{"formula": "KLaTiO4", "sg": "P4/nmm", "case": "(100) surface, 5.7 Å film", "xc": "DFT-LDA", "remark": "doubtful: it includes the strain energy of another functional's geometry", "surface energy γ [J/m2]": 1.18}